Computed values

a-InGaZnO4 (cooling rate 270 K/ps), O atom (bonded to 1 Ga and 2 Zn at 1.79 to 1.96 Å), non-defective cell, melt-quench realization 7 by r2SCAN with semicore states (remark: such values missed their lab check; a learned potential made the glass) → quadrupole coupling C_Q of ¹⁷O 5.54 MHz